Calculated properties

[DFT-HSE06] Sc3CoNiPt (space group I4/mmm) (remark: doubtful): ΔH_mix relative to Sc₃CoNi₂ (P4/mmm) and Sc₃CoPt₂ (P4/mmm) = -20.57 meV atom⁻¹
[HISS] Co₂NiPt₃Sc₆ (space group No. 107) (remark: doubtful): ΔH_mix relative to Sc₃CoNi₂ (P4/mmm) and Sc₃CoPt₂ (P4/mmm) = -15.53 meV atom⁻¹
[DFT-PBEsol] Co₂Ni₃PtSc₆ (space group No. 107): ΔH_mix relative to Sc₃CoNi₂ (P4/mmm) and Sc₃CoPt₂ (P4/mmm) = -4.781 meV atom⁻¹, Poisson's ratio (Voigt–Reuss–Hill average) = 0.325, polycrystalline P-wave velocity = 5.332 km/s, vt (polycrystal) = 2.715 km/s, Debye temperature from elastic constants = 364.1 K